Simulation summary

Crystal & Space group & Functional & λ \\
\hline
SnPbTlTe$_3$ & P3m1 & linear response in PBEsol & 0.94 \\